Computed values

We ran r2SCAN ΔSCF on r2SCAN+rVV10 geometries on a surface Zr atom (bonded to 7 O, and to N of the adsorbate; 1.2 Å below the adsorbate-free surface's top heavy atom) beside the adsorbed product of the step O-H* + SiH2(NEt2)2 → O-SiH2(NEt2)* + HNEt2 on hydroxylated monoclinic ZrO2(-111), with 4.5 bridging OH per nm² (coverage 0.75 per nm²) (remark: its lab check passed, but had no case like this; the product may have lower forms; less sure for a transition metal in a compound) and found that its binding energy offset of the zirconium 3d5/2 photoemission peak from the substrate's own peak is 0.39 eV, its Zr 3d5/2 core-level shift excluding final-state screening, relative to the same line of the substrate is 0.48 eV and its final-state term of ΔEB(Zr 3d5/2) relative to the substrate peak is -0.09 eV.